Calculated properties

With HSE06, we obtain for SrC2-II (space group C2/c) a calculated E_g of 3.41 eV.